Simulation summary

orthorhombic Ta-Pd compound TaPd₂ (Immm) was studied in r2SCAN meta-GGA, where its surface energy weighted by Wulff facet area fractions equals 2.22 J m⁻², its relative area of the most exposed facet family in the Wulff construction equals 30 %, its Wulff shape flatness equals 1.04, its crystal elongation from the Wulff construction equals 1.04, its sphericity of the Wulff shape equals 0.95 and its formation energy of a 5 nm nanoparticle equals -0.182 eV/atom.
CoNiSi (Pnma) was studied in r2SCAN meta-GGA, where its rigidity modulus equals 107 GPa and its elastic modulus (E) equals 278 GPa.